{"formula": "non-crystalline TiO2", "case": "reaction Ti-O + H2O → Ti-OH + H-O of one molecule with one Ti-O bond, for one representative 1.92 Å Ti–O bond, attacked Ti coordinated by 6 O, leaving O by 3 Ti, at 97° and 155° to the breaking bond", "xc": "PBE0-D3(BJ) on r2SCAN+rVV10 geometries", "remark": "a learned potential made the glass; the attacked bond doesn't fully break; a higher saddle may lie on the way", "calculated gap of the cell at Γ (at the transition state) [eV]": 4.94}
{"formula": "In-Ga-Zn oxide (amorphous, 4:2:3 metal atomic ratio)", "case": "O atom (bonded to 2 In and 1 Ga; 2.64 Å from the defect) at interstitial H (charge -1; as a hydroxyl; nearest metals In at 2.6 Å, In at 2.7 Å, In at 3.0 Å, Zn at 3.0 Å and In at 3.2 Å)", "xc": "HSE06 on r2SCAN geometries", "remark": "such values missed their lab check; a learned potential made the glass; metals trap two of the electrons, and in HSE06 such forms are almost never as stable as charge +1", "quadrupole coupling C_Q of ¹⁷O [MHz]": 5.95}
{"formula": "(0001) face of bare ruthenium", "case": "ordered monolayer of the carboxylic acid C3H6O2 (R-COOH → RCOO* + ½ H2, R = ethyl)", "xc": "r2SCAN+rVV10 on rev-vdW-DF2 geometries", "remark": "this kind of calculation missed its lab check", "packing density with the lowest energy per molecule (out of 3.97, 4.54 and 5.29) [molecules/nm²]": 4.54}
{"formula": "baddeleyite-type HfO2", "case": "P substitutional on O, O site, CN = 3 (Hf), d_avg = 2.08 Å, M = 0 μB (q = +1), 1 μB (q = 0)", "xc": "HISS", "remark": "it has rearranged away from the named sites; a lower electronic state was found; one charge is never the lowest (negative U); such values missed their lab check", "vertical emission energy if radiative (electron capture at charge +1) [eV]": 0.31, "vertical photoionization energy (electron release from charge 0) [eV]": 4.65}
{"formula": "(2×1)-reconstructed Ge(100) surface with each dimer atom capped by a single H", "case": "band of the symmetric C-H stretch of CH3 bonded to N (the lower in wavenumber of 2 such; 2 modes per cell) at the reacting site after the step Ge-H* + Hf(NEtMe)4 → Ge-Hf(NEtMe)3* + HNEtMe, cell covering 1.3 square nanometres", "xc": "GGA-PBEsol", "remark": "not checked against measurements; the product may have lower forms", "infrared intensity (per cell, field normal to the surface) [km/mol]": 3.4}
{"formula": "Si", "case": "Sb substitutional, N_defect = 1e20 cm^-3, charge state +1, free-carrier scattering omitted", "xc": "r2SCAN + T-matrix and Boltzmann transport", "remark": "this method missed its lab check on dopants that give free carriers", "reduction of the lattice thermal conductivity at 300 K [%]": 55, "added thermal resistivity at 300 K [m K/kW]": 7.3}
{"formula": "gaseous MnBr(CO)3", "case": "name: bromotricarbonylmanganese", "xc": "PBE0-D3(BJ)//ωB97X-D3(BJ)", "remark": "not checked against measurements", "adiabatic ionization energy [eV]": 7.15, "vertical electron affinity [eV]": 1.91, "adiabatic electron affinity [eV]": 2.22, "anion vertical detachment energy [eV]": 2.50}
{"formula": "Rh_5 cluster on monolayer MoSe2", "case": "best structure from the search, no reaction with the substrate", "xc": "rev-vdW-DF2", "remark": "the same calculation in r2SCAN+rVV10 missed its lab check; rests on an intact structure that is metastable against reacting with the surface", "energy to split into adsorbed clusters of 3 and 2 atoms [eV]": 2.51}
{"formula": "reaction 34 TiAl(s) + Ti(C6H6)2(g) → 17 TiAl2(s) + 6 TiH2(s) + 12 TiC(s)", "xc": "optB88-vdW//rev-vdW-DF2", "remark": "this method missed its lab check, putting depositions too far uphill", "electronic reaction energy [eV]": -27.02, "reaction free energy with each gas at 1 bar (200 °C) [eV]": -25.85, "reaction free energy with each gas at 1 bar (300 °C) [eV]": -25.37, "reaction free energy with each gas at 1 bar (400 °C) [eV]": -24.91}
{"formula": "In-Ga-Zn oxide (amorphous, 2:1:1 metal atomic ratio)", "case": "O atom (neighbours In at 2.08 Å (which has 4 O), In at 2.20 Å (5 O), In at 2.22 Å (5 O), In at 2.23 Å (5 O); 2.3 Å from the defect) at an O vacancy (charge 0; the missing O was bonded to 3 In; nearest metals In at 1.7 Å, In at 1.9 Å, In at 2.3 Å, In at 3.1 Å and Ga at 3.3 Å)", "xc": "r²SCAN", "remark": "such values missed their lab check; a learned potential made the glass", "quadrupole coupling C_Q of ¹⁷O [MHz]": -2.18, "field-gradient asymmetry η": 0.18}
{"formula": "gas-phase reaction WO2HBr → WO2 + HBr", "xc": "PBE0-D3(BJ)", "remark": "not checked against measurements; the saddle lies below the separated products", "activation enthalpy at 298 K (one step) [kJ/mol]": 318.6, "activation entropy at 298 K and 1 bar (one step) [J/(mol K)]": 19}
{"formula": "gas-phase dissociative ionization e⁻ + GeH2(NHMe2) → GeH2 + HNMe2⁺ + 2 e⁻", "xc": "ωB97M-V//ωB97X-D3(BJ)", "remark": "not checked against measurements", "thermochemical threshold energy at 0 K [eV]": 9.35}
{"formula": "gaseous SnMe2I2", "case": "name: diiododimethyltin", "xc": "binary-encounter-Bethe (BEB) theory on Hartree-Fock orbitals with an ωB97M-V threshold", "remark": "not checked against measurements", "electron-impact ionization rate coefficient (Maxwellian electrons, kT = 2 eV) [m³/s]": 9.2e-16, "electron-impact ionization rate coefficient (Maxwellian electrons, kT = 3 eV) [m³/s]": 6.6e-15, "electron-impact ionization rate coefficient (Maxwellian electrons, kT = 5 eV) [m³/s]": 3.8e-14, "electron-impact ionization rate coefficient (Maxwellian electrons, kT = 10 eV) [m³/s]": 1.7e-13}
{"formula": "gas-phase silylation Ru(acac)2(CO)2 + Si2H6 → Ru(SiH3)(acac)(CO)2 + SiH3OC(CH3)(CHC(CH3)(O))", "case": "acac: acetylacetonate", "xc": "ωB97M-V//ωB97X-D3(BJ)", "remark": "not checked against measurements", "reaction enthalpy at 298 K [kJ/mol]": -28.5, "Gibbs energy of reaction at 100 °C and 1 bar [kJ/mol]": -42.1, "Gibbs energy of reaction at 200 °C and 1 bar [kJ/mol]": -45.7, "Gibbs energy of reaction at 300 °C and 1 bar [kJ/mol]": -49.3, "Gibbs energy of reaction at 400 °C and 1 bar [kJ/mol]": -52.8}
{"formula": "[Ru(H2O)6]³⁺ + H2PO4⁻ ⇌ [Ru(H2PO4)(H2O)5]²⁺ + H2O in water", "case": "ligand, in any protonation state: phosphate", "xc": "ωB97M-V/C-PCM//B3LYP-D4 with no outer waters", "remark": "the same calculation in ωB97M-V/SMD missed its lab check", "log10 of the binding constant at 25 °C": 20.7}
{"formula": "gas-phase bond fission of BH2F yielding BHF + H", "xc": "ωB97M-V//ωB97X-D3(BJ)", "remark": "not checked against measurements", "bond dissociation energy at 0 K [eV]": 4.49}
{"formula": "carbon-doped oxide (SiCOH) with one CH3 per Si (amorphous Si22C22O33H66 model)", "case": "reaction Si-O + HBr → Si-Br + H-O of one molecule with one Si-O bond, at one 1.64 Å bond picked for a low transition state, with the attacked Si bonded to O at 1.61, O at 1.64, O at 1.64 and C at 1.84 Å, and the leaving O to 2 Si at an angle of 127° to the bond, before the molecule comes", "xc": "r2SCAN+rVV10", "remark": "the glass is a bond-switching model", "Bader charge of the attacked Si [e]": 3.15, "Bader charge of the leaving O [e]": -1.64}
{"formula": "CH3OH* decomposition to CH3O* + H* on the Si termination of C49-TiSi2(021) in the a < c < b cell setting", "xc": "harmonic transition-state theory on rev-vdW-DF2", "remark": "this method missed its lab check on barriers", "log10 of the forward rate constant in s⁻¹ (200 °C)": 10.0, "log10 of the forward rate constant in s⁻¹ (300 °C)": 10.3, "log10 of the forward rate constant in s⁻¹ (400 °C)": 10.6, "log10 of the backward rate constant in s⁻¹ (300 °C, per site at unit coverages)": -2.7, "log10 of the reaction probability per collision from the gas (300 °C)": -1.5}
{"formula": "polar orthorhombic (Pca21) ZrO2 with La on 6.25% of the cation sites and compensating vacancies on 1.56% of the O sites", "case": "(001) film at 0% biaxial strain, one quasi-random Zr30La2O63 cell", "xc": "r2SCAN+rVV10", "remark": "not checked against measurements", "lattice constant a [Å]": 5.300, "lattice constant b [Å]": 5.087, "lattice constant c [Å]": 5.129}
{"formula": "gaseous Rh(acac)2", "case": "name: bis(acetylacetonato)rhodium", "xc": "r2SCAN-D4//ωB97X-D3(BJ)", "remark": "not checked against measurements", "vertical ionization energy [eV]": 7.08, "vertical electron affinity [eV]": 1.51, "adiabatic electron affinity [eV]": 1.54, "anion vertical detachment energy [eV]": 1.58}
{"formula": "thermal ALD of RhAl on Al/Rh-terminated RhAl(110) from Rh(acac)3, then Al(CH3CH(CH2)CH3)3", "case": "doses: 10 Pa for 2 s then 100 Pa for 10 s, with 5 s purges, acac: acetylacetonate", "xc": "a mean-field microkinetic model on RPBE//rev-vdW-DF2 (worse than guessing on published processes)", "remark": "this model missed its lab check; the model has no sink for the precursor's carbon, so any that stays limits growth; no growth of RhAl; that may be false, as this functional puts deposition too far uphill", "net Al growth per cycle (400 °C) [atoms/nm²]": 0.00, "net Rh growth per cycle (400 °C) [atoms/nm²]": 0.00}
{"formula": "bare Pt(111)", "case": "one impact of a neutral 6.8 eV Xe atom, incident at 45° from the normal, on a line that passes 1.34 Å from Pt at the top and 1.03 Å from Pt at the top, slab at 0 K, at the moment of the greatest force on the projectile", "xc": "r²SCAN", "remark": "not checked against measurements; one trajectory, not a mean", "potential energy (relative to the slab at rest and the projectile far away) [eV]": 2.97}
{"formula": "a Si dangling bond (backed by two Si and one O) with Al in place of the Si near the interface of HfO2/SiO2 on Si(001)", "case": "0.6 Å into the Si from interface 1, the upper (001) face of Si against SiO2", "xc": "HSE", "remark": "one site in one model", "net spin moment (charge state 0) [μB]": 0.00, "length of the Al atom's shortest bond, to O (charge state 0) [Å]": 1.702, "intrinsic atomic orbital (IAO) charge of the Al atom (charge state 0) [e]": 0.72}
{"formula": "Ir(5 0 1) surface", "sg": "Fm-3m", "case": "stepped surface with (100) terraces, unreconstructed", "xc": "RPBE on rescaled PBEsol geometries", "remark": "not checked against measurements", "work function [eV]": 5.15, "experiment": "Ir (fcc, Fm-3m): work function = 5.3 eV (polycrystal)"}
{"formula": "gas-phase dissociative electron attachment e⁻ + CuCp(C2H4) → CuCp⁻ + C2H4", "xc": "ωB97M-V//ωB97X-D3(BJ)", "remark": "not checked against measurements; a structure keeps a stray imaginary mode", "thermochemical threshold energy at 0 K [eV]": 0.90}
{"formula": "hydroxylated monoclinic ZrO2(-111) with 4.5 bridging OH nm⁻²", "case": "reaction [C4H8O]H* + HfCl4 → [C4H8O]HfCl3* + HCl at a full inhibitor layer of butanal (bound by butanal + H* → C4H9O*; 3.0 per nm²), 1.33 nm² supercell, gas pressure 10 Pa", "xc": "transition-state theory on rev-vdW-DF2//r2SCAN+rVV10", "remark": "not checked against measurements; an unconfirmed saddle; with estimated vibrations", "Arrhenius activation energy of the reaction from the adsorbed state (250 °C) [eV]": 0.23, "log10 of the rate constant of the reaction from the adsorbed state in s⁻¹ (250 °C)": 10.9, "log10 of the reaction probability per collision (250 °C)": 0.0}
{"formula": "InN", "case": "H substitutional on N, N_defect = 1e20 cm^-3, charge state +2, free-carrier scattering omitted", "xc": "r2SCAN + T-matrix and Boltzmann transport", "remark": "this method missed its lab check on dopants that give free carriers; rough, as an atom is too loosely held to be harmonic", "mean phonon-defect scattering rate from the mass change alone (0.5 THz) [ns⁻¹]": 0.00025, "mean phonon-defect scattering rate from the mass change alone (1 THz) [ns⁻¹]": 0.0039, "mean phonon-defect scattering rate from the mass change alone (1.5 THz) [ns⁻¹]": 0.019, "mean phonon-defect scattering rate from the mass change alone (2 THz) [ns⁻¹]": 0.059, "mean phonon-defect scattering rate from the mass change alone (3 THz) [ns⁻¹]": 0.40, "mean phonon-defect scattering rate from the mass change alone (4 THz) [ns⁻¹]": 0.30}
{"formula": "otherwise H-covered Si0.75Ge0.25(001)-2×1, strained to the lattice of Si (−1.0%)", "case": "reaction SiH2Cl2(g) → SiH2Cl* + Cl* (dissociative adsorption) at the two atoms of one dimer (bare Ge and bare Ge), 2.36 nm² cell", "xc": "transition-state theory on HSE06-D3(BJ)//r2SCAN+rVV10", "remark": "r2SCAN+rVV10 missed its lab check on barriers; one random arrangement of the alloy", "log10 of the rate of crossing the barrier in s⁻¹ (from the gas at 1 Torr, per free site, 400 °C)": 2.2, "log10 of the rate of crossing the barrier in s⁻¹ (from the gas at 1 Torr, per free site, 600 °C)": 2.1, "log10 of the rate of crossing the barrier in s⁻¹ (from the gas at 1 Torr, per free site, 800 °C)": 2.0, "log10 of the rate of crossing the barrier in s⁻¹ (from the gas at 1 Torr, per free site, 1000 °C)": 2.0, "log10 of the rate constant of crossing the barrier in s⁻¹ (from the adsorbed state, 400 °C)": 9.4, "log10 of the rate constant of crossing the barrier in s⁻¹ (from the adsorbed state, 600 °C)": 10.0}
{"formula": "α-cristobalite SiO2(101) with 4.9 Q³ silanols/nm²", "case": "N atom (in C7H13N2Zr; bonded to 2 H and Zr; accepting an H bond from O) of the adsorbed product of the step O-Zr(C5H5)(NMe2)2* + NH3 → O-Zr(C5H5)(NH2)(NMe2)* + HNMe2 (earlier: ZrCp(NMe2)3 binds at O-H and loses NMe2 as HNMe2), adsorbed at an areal density of 0.61/nm²", "xc": "r2SCAN ΔSCF on r2SCAN+rVV10 geometries", "remark": "not checked against measurements; the product may have lower forms", "core-level N 1s binding-energy shift (relative to N bonded to 3 H in gaseous NH3) [eV]": -2.16, "initial-state part of the N 1s shift (relative to N bonded to 3 H in gaseous NH3) [eV]": 0.23, "final-state (screening) part of the N 1s shift (relative to N bonded to 3 H in gaseous NH3) [eV]": -2.39}
{"formula": "exchange reaction TaI5(g) + SiH2Cl2(g) → TaClI4(g) + SiH2ClI(g)", "xc": "ωB97X-D3(BJ)", "Ta-I distance (reacting bond in the first reactant) [Å]": 2.61, "Ta-I Mayer bond order (reacting bond in the first reactant)": 1.26, "Hirshfeld charge on the Ta in the first reactant [e]": 0.34, "Si-Cl distance (reacting bond in the second reactant) [Å]": 2.04, "Si-Cl Mayer bond order (reacting bond in the second reactant)": 1.18, "Hirshfeld charge on the Si in the second reactant [e]": 0.35}
{"formula": "free pair of neutral aluminum and molybdenum atoms", "case": "lowest-lying state found, central collision (b = 0), energy in the centre-of-mass frame", "xc": "scalar-relativistic MP2", "remark": "not checked against measurements", "distance of closest approach (at 1 eV) [Å]": 1.987, "distance of closest approach (at 3 eV) [Å]": 1.798, "distance of closest approach (at 10 eV) [Å]": 1.524, "distance of closest approach (at 30 eV) [Å]": 1.282, "distance of closest approach (at 100 eV) [Å]": 1.006, "distance of closest approach (at 300 eV) [Å]": 0.744}
{"formula": "β-Si3N4(0001) terminated with 6.0 NH2/nm² and 6.0 NH/nm²", "case": "etch step (*N)SiF3 + H2O(g) → *NH + SiF3(OH)(g) (H2O breaking the last Si-N back bond; once the site has reacted with 2 HF; the site also has a dative bond), simulation cell with a 1.50 nm² cross-section parallel to the surface", "xc": "r2SCAN+rVV10", "remark": "the reference surface relaxed to a lower form", "Si-O distance at the transition state (a bond that the reaction forms) [Å]": 1.93, "N-H distance at the transition state (a bond that the reaction forms) [Å]": 1.49, "O-H distance at the transition state (a bond that the reaction breaks) [Å]": 1.10, "Si-N distance at the transition state (a bond that the reaction breaks) [Å]": 2.04, "lower bound on the transition state's imaginary frequency [cm-1]": 520}